DFT results

Compound & Symmetry & Case & Functional & Remark & Result & lab value \\
\hline
Cd$_3$Hg$_3$Be$_5$ZnS$_{12}$ & P31m, trigonal & -4.5% isotropic strain within the (0001) plane & PBE & - & hole mass (harmonic mean over directions) 0.293 m_e; energy relative to the unstrained cell 29.09 meV/atom; mean in-plane stress, positive in tension -5.266 GPa & - \\
Ga$_2$Al$_2$SbAs$_3$ & Fmm2, orthorhombic & - & PBEsol & - & hole mass (harmonic mean over directions) 0.131 m_e & - \\
In$_2$GeSiO$_7$ & Cm, monoclinic & - & PBEsol & doubtful & hole mass (harmonic mean over directions) 2.223 m_e & - \\
CaCdHg$_6$S$_8$ & P$\bar{4}$2m, tetragonal & at 4 gigapascals & PBE & - & hole mass (harmonic mean over directions) 0.170 m_e & - \\
InSc3O6 & Cm & - & PBEsol & - & hole mass (harmonic mean over directions) 2.665 m_e & - \\
Al$_5$InGa$_2$Sb$_2$As$_6$ & Pm, monoclinic & +2% [010] uniaxial strain, lateral dimensions fixed & PBEsol & - & hole mass (harmonic mean over directions) 0.302 m_e; energy relative to the unstrained cell 3.366 meV/atom; uniaxial stress, positive in tension 2.219 GPa & - \\
sphalerite-type CdSe & - & - & PBEsol & - & hole mass (harmonic mean over directions) 0.124 m_e & CdSe (P63mc): hole mass 0.6 m_e (density-of-states) \\
Na$_2$ZnSnO$_4$ & P$\bar{1}$, triclinic & - & mBJ & doubtful & hole mass (harmonic mean over directions) 4.913 m_e & - \\
PbCdS2O6 & Pm & +0.75% biaxial strain in the (001) plane & revPBE & - & hole mass (harmonic mean over directions) 1.579 m_e & - \\
ordered In$_{0.75}$Ga$_{0.25}$Se & P3m1, trigonal & - & PBE+D3(BJ) & - & hole mass (harmonic mean over directions) 0.129 m_e & - \\
GaPO4 & I-4 & +1.2% uniaxial strain along [110] & r2SCAN & doubtful & hole mass (harmonic mean over directions) 4.712 m_e & - \\
zincblende InP & - & +1.2% isotropic strain within the (001) plane & PBE & - & hole mass (harmonic mean over directions) 0.110 m_e & unstrained InP (F-43m): hole mass 0.6 m_e (298 K, density-of-states) \\
Sc$_2$Ti$_2$Se$_7$ & C2/m, monoclinic & - & LDA+U & doubtful & hole mass (harmonic mean over directions) 0.366 m_e & - \\
PbCd$_3$Se$_4$ & R3m, rhombohedral & - & LDA & - & hole mass (harmonic mean over directions) 0.623 m_e & - \\
wurtzite-derived MgGeN$_2$ & - & [010] axis strained uniaxially by +1% & PBEsol & - & hole mass (harmonic mean over directions) 0.560 m_e; energy relative to the unstrained cell 0.645 meV/atom; uniaxial stress, positive in tension 1.829 GPa & - \\
ordered ZrS$_{1.5}$Se$_{0.5}$ & P3m1, trigonal & - & PBE+D3(BJ) & - & hole mass (harmonic mean over directions) 0.304 m_e & - \\
YAlGa$_2$N$_4$ & I$\bar{4}$, tetragonal & [001] axis strained uniaxially by +0.8% & PBEsol & - & hole mass (harmonic mean over directions) 1.762 m_e; energy relative to the unstrained cell 0.176 meV/atom; uniaxial stress, positive in tension 0.606 GPa & - \\
Bi2O6ScY & R3, No. 146 & - & PBEsol & - & hole mass (harmonic mean over directions) 0.720 m_e & - \\
ScGaO$_3$ & Cm, monoclinic & - & r2SCAN & doubtful & hole mass (harmonic mean over directions) 1.949 m_e & - \\
Sn$_2$Ge$_2$P$_2$IBr & - & 2D sheet, both in-plane lattice constants changed by -0.75% & PBE & - & hole mass (harmonic mean over directions) 0.430 m_e & - \\
Sr2HfMnO6 & I4/m & - & PBEsol & doubtful & hole mass (harmonic mean over directions) 2.962 m_e & - \\
BiScO$_3$ & P3m1, trigonal & - & rSCAN & doubtful & hole mass (harmonic mean over directions) 0.520 m_e & - \\
Ba2BiNbO6 & Pmm2 & - & rVV10 & doubtful & hole mass (harmonic mean over directions) 1.080 m_e & - \\
HfZrSiGeTe8 & - & sheet, +1% uniaxial strain along a shortest lattice vector & PBE & - & hole mass (harmonic mean over directions) 0.214 m_e; energy relative to the unstrained cell 0.731 meV/atom; uniaxial stress, positive in tension 0.633 N/m & - \\
ordered Sc$_{0.5}$In$_{0.5}$N & P4/mmm, tetragonal & [110] axis strained uniaxially by -1% & r2SCAN & doubtful & hole mass (harmonic mean over directions) 0.525 m_e & - \\
WMo3S8 & P-6m2 & -2% biaxial strain in the (0001) plane & GFN1-xTB (tight binding) & doubtful: it relaxed to a cell whose proportions differ from the given one's by over 8% & hole mass (harmonic mean over directions) 0.944 m_e; energy relative to the unstrained cell 9.190 meV/atom; mean in-plane stress, positive in tension -4.312 GPa & - \\
Na$_2$H$_8$AsPO$_{10}$ & Pm, monoclinic & at 9 gigapascals & PBEsol & - & hole mass (harmonic mean over directions) 3.246 m_e & - \\
spinel ZnIn2O4 & Fd-3m & - & PBEsol & doubtful & hole mass (harmonic mean over directions) 1.579 m_e & - \\
Li$_2$TaNbO$_6$ & R3, rhombohedral & [0001] axis strained uniaxially by +2% & AM05 & - & hole mass (harmonic mean over directions) 1.850 m_e & - \\
MgZn$_5$O$_6$ & Cm, monoclinic & [100] axis strained uniaxially by -1.2% & PBE+D3 & - & hole mass (harmonic mean over directions) 0.609 m_e & - \\
rocksalt LiCl & - & at 3 gigapascals & RPBE & - & hole mass (harmonic mean over directions) 1.280 m_e & - \\
ordered Hf$_{0.5}$Ti$_{0.5}$O$_2$ & P$\bar{4}$2$_1$m, tetragonal & - & r2SCAN & - & hole mass (harmonic mean over directions) 2.201 m_e & - \\